Computed values

With r²SCAN, we obtain for the tin phosphide Sn3P4 in #215 an elastic modulus C44 of 42.00 GPa, a VRH Poisson's ratio of 0.228, a polycrystalline longitudinal sound velocity of 4.489 km s⁻¹, a transverse wave speed c_T in a polycrystalline solid of 2.665 km s⁻¹ and a Debye temperature derived from elastic moduli of 299.5 K.